interstitial O near the interface of amorphous Al2O3 on amorphous SiO2, 5.6 Å into the amorphous SiO2 from interface 1, bonded to 1 O + 1 Si at charge +1, bonded to 2 Si at charge -2 by HISS (remark: one site in one model; a metastable level in HSE06; not converged with the cell's size; the same calculation in HSE06 missed its lab check) -> (0/-1) charge transition level above the VBM of amorphous Al2O3 4.38 eV, (-1/-2) charge transition level above the VBM of amorphous Al2O3 3.71 eV